First-principles data

r2SCAN+rVV10 run on amorphous Si oxynitride with 67% N (remark: a learned potential made the glass) finished: Cahill-Pohl minimum thermal conductivity at 300 K = 1.5 W/(m K), Cahill-Pohl minimum thermal conductivity at high temperature = 2.1 W/(m K), longitudinal speed of sound = 9.00 km/s, transverse speed of sound = 5.25 km/s
r2SCAN+rVV10 run on non-crystalline Ge₂₀As₄₀Te₄₀ (remark: a learned potential made the glass; its conductivities tend to be high) finished: Cahill-Pohl minimum thermal conductivity at 300 K = 0.28 W/(m K), Cahill-Pohl minimum thermal conductivity at high temperature = 0.29 W/(m K), longitudinal speed of sound = 2.42 km/s, transverse speed of sound = 1.33 km/s
r2SCAN+rVV10 run on non-crystalline 95SiO₂-5GeO₂ (mol%) (remark: a learned potential made the glass; the cells have voids; this method failed its lab check; its conductivities tend to be low) finished: Allen-Feldman thermal conductivity (600 K) = 1.09 W/(m K)
r²SCAN run on a-Co₆₅B₁₅Hf₁₄Cr₆ (remark: a learned potential made the glass) finished: harmonic heat capacity (100 K) = 0.188 J/(g K), harmonic heat capacity (150 K) = 0.253 J/(g K), harmonic heat capacity (200 K) = 0.289 J/(g K), harmonic heat capacity (250 K) = 0.311 J/(g K), harmonic heat capacity (300 K) = 0.325 J/(g K), harmonic heat capacity (400 K) = 0.341 J/(g K)